C in Fd-3m, Cr on C's site, in its lowest form at each charge; hybrid DFT (HSE06); principal value of the isotropic elastic dipole tensor, P, for q = 0 (positive = expansive) 28.8 eV
monoclinic zirconia in P21/c, monoclinic, fluorine-fluorine pair (F_O–F_i), charge -1, spin 1/2, on the O site with 3 Zr at a mean 2.09 Å, about C1 symmetry; r2SCAN on HSE06 geometries; total spin-up minus spin-down population of the F atoms 0.03 electrons; total spin-up minus spin-down population of the O atoms 0.24 electrons; total spin-up minus spin-down population of the Zr atoms 0.73 electrons
polar orthorhombic (Pca21) ZrO2 with Ba on 3.12% of the cation sites and W on 3.12% of the cation sites, stress-free, one quasi-random Zr30BaWO64 cell, uniform polarization reversal through the tetragonal structure; DFT (r2SCAN) (remark: the same calculation in r2SCAN+rVV10 missed its lab check; real films switch at far lower fields); forward-switching intrinsic Ec, from the steepest gradient of the energy–polarization path 6.3 MV/cm; Ec (intrinsic, max. path slope, backward) 6.9 MV/cm
shorted SrRuO3(001)/PbTiO3(001)/SrRuO3(001) MFM stack (tetragonal P4mm ferroelectric, RuO2 electrode termination), 17 cation planes thick, ending in PbO, cubic perovskite SrRuO3 strained to fit the film, abrupt single-domain model, with Ca in place of all the outermost cations at its top interface, polarized away from the top interface, planes counted from the interface that the polarization points away from; r2SCAN+rVV10 (remark: not checked against measurements); polar cation–anion off-centring along the film normal in cation layer 1 0.35 Å; polar cation–anion off-centring along the film normal in cation layer 2 0.23 Å; polar cation–anion off-centring along the film normal in cation layer 3 0.29 Å; polar cation–anion off-centring along the film normal in cation layer 4 0.22 Å; polar cation–anion off-centring along the film normal in cation layer 5 0.28 Å; polar cation–anion off-centring along the film normal in cation layer 6 0.23 Å
β2(2×4) GaAs (001) slab with an otherwise bare surface, reaction In(CH3)2* → InCH3* + CH3* (decomposition of an adsorbed fragment; the group's CH3 moves to a surface As atom that is bonded to its site, and its In atom bonds to a surface As atom that is two bonds from its site) at a threefold atom at the trench's edge and the dimer atom that it bears (Ga-CH3 and As-In(CH3)2), 2.55 nm² cell; HSE06-D3(BJ)//r2SCAN+rVV10 (remark: not checked against measurements; the surface rearranged as it relaxed); reaction energy to the product at the most stable site found -0.22 eV
the third transition state in the aqueous cleavage of the Si-As bond of SiH2(OH)-AsH2 (a cluster model of arsenic-doped silicon) by HF with H3O⁺, 3 further explicit waters, etchant at 1 mol/L, its parts already together, associative path; at this point: H transfer; B3LYP-D4/C-PCM; internuclear distance of the scissile Si–As bond to the leaving group 2.474 Å; magnitude of the imaginary frequency ν‡ 496 cm⁻¹
Cl transfer to the surface (SiH3Cl* → SiH3* + Cl*) on the Si-terminated NiSi2(111) slab with a preadsorbed Ni layer of 15.6 atoms nm⁻², 1.15 nm² cell; optB88-vdW//rev-vdW-DF2 (remark: the same calculation in rev-vdW-DF2 missed its lab check on clean surfaces' barriers); ETS − EIS, with the adsorbed reactant as initial state 0.37 eV; reverse activation energy relative to the separately adsorbed products 0.43 eV; apparent activation energy relative to the gas-phase reactant -1.24 eV
amorphous Ga-Zn oxide (Ga:Zn = 5:1), 11 O atoms (those within 4 Å of the defect) at an O vacancy (charge +2; the missing O was bonded to 3 Ga; nearest metals Ga at 2.0 Å, Ga at 2.1 Å, Ga at 2.7 Å, Ga at 2.7 Å and Zn at 3.2 Å); DFT (r2SCAN) (remark: not checked against measurements; a learned potential made the glass; without the cell's charged background, about 0.2 eV higher per unit of positive charge); average initial-state O 1s core-level binding energy shift relative to the same atoms in the defect-free structure 0.28 eV
elementary step *HF → *F + *H on the Al/Ru-terminated (110) surface of RuAl; harmonic transition-state theory on rev-vdW-DF2 (remark: this method missed its lab check on barriers); log₁₀ of the forward rate constant kf (s⁻¹) at 200 °C 10.9; log₁₀ of the forward rate constant kf (s⁻¹) at 300 °C 11.0; log₁₀ of the forward rate constant kf (s⁻¹) at 400 °C 11.1; 300 °C reverse rate constant per site at unit coverages, log10(k/s⁻¹) 0.6; base-10 logarithm of the reactive sticking coefficient at 300 °C -0.8
polar o-Hf0.5Zr0.5O2 with 6.25% of the cations replaced by Ba and 3.12% of the O sites left vacant as compensation, clamped to the polar phase's (111) plane at 0% biaxial strain, in its own lowest orientation, one quasi-random Hf15Zr15Ba2O62 cell; DFT (PBEsol) (remark: not checked against measurements); pseudocubic short-axis length 5.033 Å; intermediate pseudo-cubic cell parameter 5.113 Å; length of the longest pseudocubic cell edge 5.286 Å
α-cristobalite SiO2(101) surface with 4.9 single silanol groups per nm², N atom (in C12H31GaN3; bonded to 2 C and Ga) of reacted Ga(NEt2)3 (turned into C12H31GaN3 (with H from the slab, on O)), coverage 0.61 per nm²; HSE06 ΔSCF on r2SCAN+rVV10 geometries (remark: not checked against measurements; other products may be lower); core-level N 1s binding-energy shift (relative to N bonded to 2 C and Ga in gaseous Ga(NEt2)3) -0.02 eV
zinc-blende indium antimonide, manganese in an interstitial position; r2SCAN+rVV10; shortest Mn–Sb separation, defect charge +2 2.82 Å
fluorinated (001) surface of monoclinic HfO2 with a bridging F coverage of 7.6 nm⁻², surface Hf atom (bonded to 4 O and 2 F, and to Cl of the adsorbate; 1.0 Å below the adsorbate-free surface's top heavy atom; Hf-O 1.93 to 2.24 Å, Hf-F 2.09 to 2.12 Å, Hf-adsorbate Cl 2.97 Å) beside intact adsorbed AlCl3, coverage 0.95 per nm²; PBEsol ΔSCF on r2SCAN+rVV10 geometries (remark: its lab check passed, but had no case like this; one of several forms of this termination; the surface is metastable, as it has a lower form; less sure for a transition metal in a compound); ΔBE(Hf 4f7/2) vs. the substrate peak 0.18 eV
substitutionally Si-doped InAlP2 (P-4m2, 6.25% of P sites, 1.4×10²¹ cm⁻³), ordered alloy, periodic array of neutral dopants, at the undoped r2SCAN lattice, no spin-orbit coupling; TASK on r2SCAN geometries (remark: the same calculation in HSE06 missed its lab check; the band edge that is followed isn't the host's outermost in this method); calculated host band gap change from the same number of free holes alone (jellium countercharge, no dopant atoms) 0.064 eV
perovskite-type SrZrO3 in which tin replaces 6 of the zirconium atoms in 8 formula units, one quasi-random cell, stress-free, space group P21/m; r2SCAN+rVV10 (remark: not checked against measurements); maximum O displacement from the ideal position 0.42 Å
amorphous Ga2O3, O atom (bonded to 3 Ga; 3.82 Å from the defect) at an O vacancy (charge 0; the missing O was bonded to 4 Ga; nearest metals Ga at 1.2 Å, Ga at 1.7 Å, Ga at 2.2 Å, Ga at 2.5 Å and Ga at 3.5 Å); LAK on r2SCAN geometries (remark: such values missed their lab check; a learned potential made the glass); electric quadrupole coupling constant C_Q of the O-17 nucleus 4.59 MHz
O diffusion within the Σ5 symmetric tilt grain boundary with (210) boundary plane and [001] tilt axis in fcc Ag; RPBE (remark: the same calculation in r2SCAN missed its lab check); activation energy for diffusion along [001] (including any defect formation energy) 0.17 eV; activation energy for diffusion along [1-20] (including any defect formation energy) 0.21 eV; minimum activation energy over directions, referenced to bulk diffusion -0.19 eV; Ea,gb(min) − Ea,bulk + ΔE_seg -0.66 eV
wurtzite aluminum nitride, zirconium substitutional on aluminum, charge -1, 2 unpaired electrons, no free-carrier scattering, 1e20 defects/cm³; r2SCAN + T-matrix and Boltzmann transport (remark: this method missed its lab check on dopants that give free carriers; the defect's scattering is probably a little low; leaves out scattering by the defect's spin or reorientation); κL (⊥ c, 300 K) 115 W m⁻¹ K⁻¹; κph(300 K) along c 115 W m⁻¹ K⁻¹
hafnium carbide in Fm-3m, cubic, diffusion of interstitial iridium; DFT (r2SCAN) (remark: not checked against measurements); Em (3D) 1.78 eV; solution energy at the highest saddle point, relative to bulk Ir 9.90 eV; E_int − E_min, with E_int for the true interstitial and E_min for the lowest-energy form, on a host site 0.79 eV; Em for the direct interstitial mechanism, solute never residing on a host site 0.99 eV
freestanding (-111)-oriented monoclinic Hf0.5Zr0.5O2 (P21/c) thin film with a thickness of 6 cation layers, Hf and Zr in alternate planes, bare, doped with 1 Y for Hf and 1 interstitial H per 44 Å² cell, dopants in the middle layers; r2SCAN+rVV10 (remark: not checked against measurements); Y solution energy with bixbyite Y2O3 and H2O as sources and monoclinic HfO2 as sink 0.012 eV per Y; vacuum-level step change abs(ΔE_vac(doped) − ΔE_vac(undoped)) 0.17 eV
freestanding (111)-oriented ZrO2 thin film 6 cation layers thick, cut from the ferroelectric orthorhombic Pca2_1 phase, polar axis c, with 1 × (OH⁻ added on the positive face and H⁺ added on the negative face), doped with 2 Gd for Zr and 1 O vacancy per 46 Å² cell, dopants in the outermost cation layer at the polarization's positive face; r2SCAN on r2SCAN+rVV10 geometries (remark: not checked against measurements; includes a lasting rearrangement of the host); solution energy relative to bixbyite Gd2O3 and monoclinic ZrO2 -0.863 eV per Gd
cubic gallium phosphide, lithium substitutional on gallium, charge -1, spin 1/2, about C3v symmetry, nucleus: P with 3 Ga at 2.31 to 2.33 Å and 1 Li at 2.33 Å, 3.94 Å from the atom with the most spin, mean of 3 alike; r2SCAN on HSE06 geometries; spin-up minus spin-down electron count in the atom's Voronoi cell 0.036 electrons
Cl-modified Al(100) (6.3 Cl nm⁻² added to the bare surface), recoil ejection of AlCl from the surface, kick along the outward normal to the group fragment of 1 Al and 1 Cl as a whole with ligands that it shared with its neighbours, which has 7 Al-Al and 1 Cl-Al bonds to the surface and whose Al lies 5.03 Å below the highest atom, 1.27 nm² cell at 0 K, one trajectory after a recoil of 4.885 eV; r2SCAN molecular dynamics; magnetic moment within the fragment of 1 Al and 1 Cl's atomic spheres (at 141.13 fs) 0.00 μB; magnetic moment within the fragment of 1 Al and 1 Cl's atomic spheres (at 176.19 fs) 0.08 μB; magnetic moment within the fragment of 1 Al and 1 Cl's atomic spheres (at 213.66 fs) 0.00 μB; magnetic moment within the fragment of 1 Al and 1 Cl's atomic spheres (at 261.85 fs) 0.00 μB; magnetic moment within the fragment of 1 Al and 1 Cl's atomic spheres (at 312.49 fs) 0.00 μB
wurtzite BeO in P63mc, B on Be's site, net spin 0 μB at charge +1 and 1 μB at charge 0; DFT (r2SCAN) (remark: one charge is never the lowest (negative U); this method missed its lab check); donor level (+1/0) above Ev 7.20 eV; donor ionization energy (+1/0) 1.36 eV
Si2H6* → 2 SiH3* on Cl-precovered Mo(110) (8.9 Cl/nm²), 1.12 nm² cell; r2SCAN+rVV10//rev-vdW-DF2 (remark: the same calculation in rev-vdW-DF2 missed its lab check on clean surfaces' barriers; the layer rearranges into a higher form than its reference, and a lower one may exist; any barrier to entering the layer is left out; only an estimate, as no saddle converged); apparent activation energy relative to the gas-phase reactant 0.86 eV
amorphous Ga-Zn oxide (Ga:Zn = 1:5), Ga atom (with a share of the trapped electrons; neighbours O at 1.86, 1.90 and 1.91 Å; nearest metal Zn at 2.40 Å; 1.45 Å from the defect) at an O vacancy (charge 0; the missing O was bonded to 1 Ga and 3 Zn; nearest metals Ga at 1.4 Å, Zn at 1.7 Å, Zn at 2.0 Å, Zn at 2.3 Å and Zn at 3.4 Å); r2SCAN ΔSCF (remark: not checked against measurements; a learned potential made the glass); Ga 2p binding energy relative to the average for gallium in the defect-free film -0.60 eV
fluorinated ZnO(10-10) (wurtzite) with an F coverage of 11.9 nm⁻², etch step *ZnF + HF(g) → *ZnF-F + H (on 1 O), where F is shared with Zn and Zn (HF splitting its H-F bond), at a site with one Zn that starts bonded to O at 1.88, O at 1.93, O at 1.99 and F at 2.05 Å, 1.34 nm² cell; r2SCAN+rVV10 (remark: the surface is metastable, as it has a lower form; charges from the smooth valence density); net charge of the gas-derived atoms from Bader analysis of the adsorbed product state -0.14 e
O interstitial defect near the Al2O3–Al0.25Ga0.75N(0001) interface, 5.9 Å into the Al0.25Ga0.75N from interface 1, the Ga face, (0001), of Al0.25Ga0.75N against Al2O3, bonded to 1 Al + 3 Ga at charge +2, bonded to 1 Al + 2 Ga at charge -2; HISS (remark: one site in one model; its depth differs with its charge; the same calculation in HSE06 missed its lab check); effective correlation energy U for defect charge q = -1 -1.00 eV
Al(C2H5)(EtCp) adsorbed on Al-terminated NiAl(100); rev-vdW-DF2 (remark: this method missed its lab check; an adsorbate's ring lies on the surface, and has nearly left its metal; some starts fell apart, so it may be short-lived); formation energy referenced to solid Al and gas-phase CH4 and H2 6.06 eV
diamond cubic Si in Fd-3m, Ni on Si's site, charge -1, 1 unpaired electron, no free-carrier scattering, 1e20 defects/cm³; r2SCAN + T-matrix and Boltzmann transport (remark: this method missed its lab check on dopants that give free carriers; leaves out scattering by the defect's spin or reorientation; rough, as its electronic state depends on the k-points; sensitive to a small gap between the defect's levels); κ_lat at 300 K with the defects modeled as pure mass disorder 120 W m⁻¹ K⁻¹; lattice thermal conductivity at 300 K with defect scattering from force-constant changes only 48.9 W m⁻¹ K⁻¹
Ga_1 on monolayer MoS2; HSE06+D3(BJ)//r2SCAN+rVV10 (remark: the same calculation in r2SCAN+rVV10 missed its lab check on metal adatoms; D3's coefficients switch near this geometry); Ead, free-atom reference (negative for exothermic adsorption) -1.555 eV
H-covered InN(000-1), reaction SiH2(g) + H* → SiH3* (insertion in a surface bond) at a surface N atom, H on three top atoms in four, 1.30 nm² cell; rev-vdW-DF2//r2SCAN+rVV10 (remark: not checked against measurements; a higher saddle may lie on the way; a lower path may exist; a structure isn't fully relaxed); energy of the transition state above the separated reactants 0.00 eV